{"formula": "ZrSbH", "sg": "P6̄m2, No. 187", "xc": "r2SCAN", "absorption of a small sphere in water (400 to 700 nm) [μm²/μm³]": 12, "absorption of a small sphere in water (700 to 1350 nm) [μm²/μm³]": 2.0}
{"formula": "Sr₂ZnBi₅", "sg": "I4mm, No. 107", "xc": "r²SCAN+rVV10", "absorption of a small sphere in water (400 to 700 nm) [μm²/μm³]": 19, "absorption of a small sphere in water (700 to 1350 nm) [μm²/μm³]": 3.5}
{"formula": "La₄RuIr", "sg": "C2/c, No. 15", "xc": "r2SCAN", "absorption of a small sphere in water (400 to 700 nm) [μm²/μm³]": 17, "absorption of a small sphere in water (700 to 1350 nm) [μm²/μm³]": 5.9}
{"formula": "CaY₂", "sg": "P3̄m1, No. 164", "xc": "r2SCAN", "absorption of a small sphere in water (400 to 700 nm) [μm²/μm³]": 30, "absorption of a small sphere in water (700 to 1350 nm) [μm²/μm³]": 6.4}
{"formula": "Ru₃CuGa₄", "sg": "Pmmm, No. 47", "xc": "r2SCAN", "absorption of a small sphere in water (400 to 700 nm) [μm²/μm³]": 15, "absorption of a small sphere in water (700 to 1350 nm) [μm²/μm³]": 5.7}
{"formula": "WMoNi₂P₄", "sg": "P6̄m2, No. 187", "xc": "r2SCAN", "absorption of a small sphere in water (400 to 700 nm) [μm²/μm³]": 10, "absorption of a small sphere in water (700 to 1350 nm) [μm²/μm³]": 5.3}
{"formula": "CaMg6In2", "sg": "P4/mmm", "xc": "r2SCAN", "absorption of a small sphere in water (400 to 700 nm) [μm²/μm³]": 11, "absorption of a small sphere in water (700 to 1350 nm) [μm²/μm³]": 3.0}
{"formula": "YScZn₂", "sg": "P4/mmm, No. 123", "xc": "r2SCAN", "absorption of a small sphere in water (400 to 700 nm) [μm²/μm³]": 16, "absorption of a small sphere in water (700 to 1350 nm) [μm²/μm³]": 6.4}
{"formula": "Nb4Ru5Zn", "sg": "P4/mmm", "xc": "r2SCAN", "absorption of a small sphere in water (400 to 700 nm) [μm²/μm³]": 7.3, "absorption of a small sphere in water (700 to 1350 nm) [μm²/μm³]": 4.2}
{"formula": "SrZn₂In₂", "sg": "I4/mmm, No. 139", "xc": "r2SCAN", "absorption of a small sphere in water (400 to 700 nm) [μm²/μm³]": 15, "absorption of a small sphere in water (700 to 1350 nm) [μm²/μm³]": 7.1}
{"formula": "Y4IrAg3", "sg": "R-3m", "xc": "r2SCAN", "absorption of a small sphere in water (400 to 700 nm) [μm²/μm³]": 26, "absorption of a small sphere in water (700 to 1350 nm) [μm²/μm³]": 7.9}
{"formula": "ScAgGe", "sg": "P-6m2", "xc": "r2SCAN", "absorption of a small sphere in water (400 to 700 nm) [μm²/μm³]": 11, "absorption of a small sphere in water (700 to 1350 nm) [μm²/μm³]": 4.0}
{"formula": "ZnPtRh₂O₆", "sg": "Cmmm, No. 65", "xc": "r2SCAN", "absorption of a small sphere in water (400 to 700 nm) [μm²/μm³]": 8.9, "absorption of a small sphere in water (700 to 1350 nm) [μm²/μm³]": 11}
{"formula": "LaAcTh₂As₄", "sg": "P2/m, No. 10", "xc": "r²SCAN+rVV10", "absorption of a small sphere in water (400 to 700 nm) [μm²/μm³]": 8.4, "absorption of a small sphere in water (700 to 1350 nm) [μm²/μm³]": 16}
{"formula": "La₂Pd₅Zn₁₂", "sg": "R3̄m, No. 166", "xc": "r2SCAN", "absorption of a small sphere in water (400 to 700 nm) [μm²/μm³]": 22, "absorption of a small sphere in water (700 to 1350 nm) [μm²/μm³]": 3.6}
{"formula": "CaGeAs", "sg": "P4/nmm", "xc": "r2SCAN", "absorption of a small sphere in water (400 to 700 nm) [μm²/μm³]": 19, "absorption of a small sphere in water (700 to 1350 nm) [μm²/μm³]": 11}
{"formula": "La₂NiAu", "sg": "P2₁/m, No. 11", "xc": "r2SCAN", "absorption of a small sphere in water (400 to 700 nm) [μm²/μm³]": 19, "absorption of a small sphere in water (700 to 1350 nm) [μm²/μm³]": 6.4}
{"formula": "BaCaN", "sg": "R3m, No. 160", "xc": "r²SCAN+rVV10", "absorption of a small sphere in water (400 to 700 nm) [μm²/μm³]": 9.4, "absorption of a small sphere in water (700 to 1350 nm) [μm²/μm³]": 10}
{"formula": "TaRh₂Pd", "sg": "P4/mmm, No. 123", "xc": "r2SCAN", "absorption of a small sphere in water (400 to 700 nm) [μm²/μm³]": 6.5, "absorption of a small sphere in water (700 to 1350 nm) [μm²/μm³]": 3.1}
{"formula": "SrNiAl₉", "sg": "P6₃/mmc, No. 194", "xc": "r2SCAN", "absorption of a small sphere in water (400 to 700 nm) [μm²/μm³]": 7.8, "absorption of a small sphere in water (700 to 1350 nm) [μm²/μm³]": 3.0}
{"formula": "Ti₇Al", "sg": "Fm3̄m, No. 225", "xc": "r2SCAN", "absorption of a small sphere in water (400 to 700 nm) [μm²/μm³]": 15, "absorption of a small sphere in water (700 to 1350 nm) [μm²/μm³]": 5.3}
{"formula": "AgAu₄Al", "sg": "Cmmm, No. 65", "xc": "r2SCAN", "absorption of a small sphere in water (400 to 700 nm) [μm²/μm³]": 26, "absorption of a small sphere in water (700 to 1350 nm) [μm²/μm³]": 2.2}
{"formula": "MgAu₂Zn₄", "sg": "R3̄m, No. 166", "xc": "r2SCAN", "absorption of a small sphere in water (400 to 700 nm) [μm²/μm³]": 17, "absorption of a small sphere in water (700 to 1350 nm) [μm²/μm³]": 1.7}
{"formula": "YbGa₂", "sg": "P6/mmm, No. 191", "xc": "r2SCAN", "absorption of a small sphere in water (400 to 700 nm) [μm²/μm³]": 19, "absorption of a small sphere in water (700 to 1350 nm) [μm²/μm³]": 7.2}